[MS-B86bl] LaY3N4 in Pm-3m: average volume per atom = 15.8 A^3/atom
[DFT (r2SCAN)] MgPt2Al intermetallic in P4/mmm, No. 123: electronic density of states near the Fermi level (within about 0.2 eV) = 0.243 states/eV per atom, average electron speed at the Fermi level = 7.974 10⁵ m/s
[DFT-PBEsol] MgV2O4 (magnesium vanadium oxide) in P3m1, No. 156, Sn on the vanadium site (site 6 of 6), substituted fraction x = 1/12: substitutional energy = 1.86 eV
[DFT (r2SCAN)] Zr3PtN (zirconium platinum nitride) in Cmcm, No. 63, neutral Zr monovacancy (15-fold site), 30-atom cell, chemical potentials of the pure elements: E_f = 3.79 eV
[hybrid DFT (HSE06)] LaPdAuIn in R3m, Cd substituting for Au, 1 in 8: substitutional energy = 0.60 eV
[r²SCAN+D3(BJ)] Zr2SnS6 in P-3m1, neutral Sn interstitial, 36-atom cell, from the pure elements: E_f = 1.14 eV
[r²SCAN+D3(BJ)] ordered Hf0.8Zr0.2Se2 in C2/m, No. 12, 2D sheet, 2-layer-thick film: ionisation energy = 5.89 eV
[DFT (r2SCAN)] ZrRhGa intermetallic in P-62m, No. 189, (10-10) face, 12.5 Å thick: electronic density of states near the Fermi level (within about 0.2 eV) = 0.593 states/eV per atom
[vdW-DF3-opt2] SnTiNb2S8 in C2, Ag substituting for Sn, 1 in 4: electronic density of states near the Fermi level (within about 0.4 eV) = 0.354 states/eV per atom
[DFT (r2SCAN)] Pb2CdTe3 (lead cadmium telluride) in P-3m1, No. 164, neutral Cd monovacancy, 24-atom cell, chemical potentials of the pure elements: E_f = 1.89 eV
[rVV10] ordered Ga0.5Al0.5Cl2 in P21/c, No. 14, Se on the Cl site (site 2 of 4), substituted fraction x = 1/16: net spin magnetisation per cell = 1 Bohr magnetons, largest local magnetic moment (spin contribution) = 0.299 Bohr magnetons
[PET-OMat-S (machine-learned potential)] In2GaP2Sb in Imm2: ΔEf = -0.21 eV atom⁻¹